DFT results

- lithium osmate in R-3c, #167, (0001) plane strained biaxially by -1.5%: r2SCAN computed energy band gap 0.0 eV